Within ωB97M-V/SMD//B3LYP-D4, the intermediate in the aqueous cleavage of the Ga-P bond of Ga(OH)2(H2O)-PH2 (a cluster model of GaP) by acid hydrolysis with H3O⁺ (4 further explicit waters, etchant at 1 mol/L, hydrolysis; at this point: with the bond whole and no new group other than water on the metal) is found to have a Wiberg bond index of the Ga–P bond to the leaving group of 0.50 and an IAO atomic charge on the departing P atom of 0.25 e.